First-principles data

DFT-r2SCAN gives Sc2Mg2Ag2AuZn in P-4m2, tetragonal a 3d orbital population per Sc atom (occupied states) of 2.2, an EF-referenced center of mass of the occupied Sc 3d partial DOS of -1.78 eV, a 4d orbital population per Ag atom (occupied states) of 9.8, an EF-referenced center of mass of the occupied Ag 4d partial DOS of -5.34 eV, a 5d orbital population per Au atom (occupied states) of 9.7 and an EF-referenced center of mass of the occupied Au 5d partial DOS of -5.07 eV. DFT-r2SCAN gives MgPdAgGe in F-43m, cubic a 4p orbital population per Ge atom (occupied states) of 3.4 and an EF-referenced center of mass of the occupied Ge 4p partial DOS of -3.58 eV.